{"formula": "hydroxyl-covered monoclinic ZrO2(-111) with a bridging OH density of 4.5 × 10¹⁴ cm⁻²", "case": "O atom (bonded to C, and to Zr of the surface) of intact adsorbed dicobalt hexacarbonyl tert-butylacetylene, adsorbed at an areal density of 0.75/nm²", "xc": "r2SCAN on r2SCAN+rVV10 geometries", "remark": "at best metastable, as a reacted form is lower", "Bader charge of O (ground state) [e]": -1.19}
{"formula": "α-cristobalite SiO2(101) surface with 4.9 single silanol groups per nm²", "case": "band of the C-C stretch of CH3 bonded to C (mixed with the C-C stretch of CH bonded to two C and Ru; the higher in wavenumber of 2 such; one mode per cell) at the reacting site after the step O-H* + Ru(EtCp)(dmpd) → O-Ru(dmpd)* + EtCpH (dmpd = 2,4-dimethylpentadienyl), computational cell 1.6 nm² in area", "xc": "r2SCAN+rVV10", "remark": "the product may have lower forms", "mean length of the stretching bonds [Å]": 1.503, "Cartesian force constant between the bond's two atoms (along the bond) [eV/Å²]": 19.8, "share of the named motion in the band [%]": 44}